First-principles data

HSE06 hybrid DFT predicts that the •Ga≡N3 defect near the interface of Si₃N₄ on polar-face GaN (0.6 Å into the GaN from interface 1, the Ga face, (0001), of GaN against Si3N4, total charge 0, reaction: Ga• + H2 → Ga-H + H) (remark: one path at one site in one model; the released atom ends up bonded, not free; not checked against measurements) has an IS energy referenced to the separated reactants, neutral dangling bond and gas-phase H₂ of 0.74 eV, an E_TS relative to neutral DB + H₂(g) of 1.39 eV, a FS energy referenced to the separated reactants, neutral dangling bond and gas-phase H₂ of -0.01 eV and a reaction energy ΔE_r with non-interacting reactants and non-interacting products of 1.21 eV. r2SCAN+rVV10 predicts that a Si3≡C• dangling bond near the SiO₂/4H-SiC polar-face interfaces, model 3 (0.8 Å into the 4H-SiC from interface 2, the C face, (000-1), of 4H-SiC against SiO2, total charge 0, reaction: C• + H2 → C-H + H) (remark: one path at one site in one model; the same calculation in HSE06 missed its lab check) has an IS energy referenced to the separated reactants, neutral dangling bond and gas-phase H₂ of 0.10 eV, an E_TS relative to neutral DB + H₂(g) of 0.71 eV, a FS energy referenced to the separated reactants, neutral dangling bond and gas-phase H₂ of 0.23 eV and a reaction energy ΔE_r with non-interacting reactants and non-interacting products of 0.32 eV. HISS gives a threefold-coordinated N with a dangling bond (bonded to three Ga) near SiO₂/Al₀.₂₅Ga₀.₇₅N interfaces on polar Al₀.₂₅Ga₀.₇₅N faces (0.9 Å into the Al0.25Ga0.75N from interface 2, the N face, (000-1), of Al0.25Ga0.75N against SiO2, total charge 0, reaction: N• + H2 → N-H + H) (remark: one path at one site in one model; not checked against measurements) an IS energy referenced to the separated reactants, neutral dangling bond and gas-phase H₂ of -0.01 eV, a FS energy referenced to the separated reactants, neutral dangling bond and gas-phase H₂ of -0.45 eV and a reaction energy ΔE_r with non-interacting reactants and non-interacting products of -0.47 eV. r2SCAN meta-GGA gives an undercoordinated Si atom with three Si neighbours near the interface of a HfO₂/SiO₂ stack on Si(001) (0.6 Å into the Si from interface 4, the lower (001) face of Si against SiO2, total charge 0, reaction: Si• + H2 → Si-H + H) (remark: one path at one site in one model; the released atom ends up bonded, not free; an end point may not be fully relaxed; the same calculation in HSE06 missed its lab check) an IS energy referenced to the separated reactants, neutral dangling bond and gas-phase H₂ of 0.28 eV and a reaction energy ΔE_r with non-interacting reactants and non-interacting products of 1.35 eV. RPBE predicts that a Si dangling bond (backed by three Si, a centre of the Pb family) near the interface of SiO₂/Si(001) (model 4) (1.3 Å into the Si from interface 1, total charge 0, reaction: Si• + H2 → Si-H + H) (remark: one path at one site in one model; the released atom ends up bonded, not free; the same calculation in HSE06 missed its lab check) has an IS energy referenced to the separated reactants, neutral dangling bond and gas-phase H₂ of 0.73 eV, an E_TS relative to neutral DB + H₂(g) of 1.18 eV, a FS energy referenced to the separated reactants, neutral dangling bond and gas-phase H₂ of 0.80 eV and a reaction energy ΔE_r with non-interacting reactants and non-interacting products of 1.33 eV. HISS gives an N dangling bond bonded to three Ga in the Al₂O₃/Al₀.₂₅Ga₀.₇₅N(0001) interfacial region (1.0 Å into the Al0.25Ga0.75N from interface 2, the N face, (000-1), of Al0.25Ga0.75N against Al2O3, total charge 0, reaction: N• + H2 → N-H + H) (remark: one path at one site in one model; not checked against measurements) an IS energy referenced to the separated reactants, neutral dangling bond and gas-phase H₂ of 0.52 eV, a FS energy referenced to the separated reactants, neutral dangling bond and gas-phase H₂ of 0.02 eV and a reaction energy ΔE_r with non-interacting reactants and non-interacting products of -0.30 eV. HSE06 hybrid DFT gives a threefold-coordinated N with a dangling bond (bonded to three Ga) near SiO₂/GaN interfaces on polar GaN faces (0.8 Å into the GaN from interface 2, the N face, (000-1), of GaN against SiO2, total charge 0, reaction: N• + H2 → N-H + H) (remark: one path at one site in one model; the reactants have a lower arrangement; not checked against measurements) an IS energy referenced to the separated reactants, neutral dangling bond and gas-phase H₂ of 0.66 eV.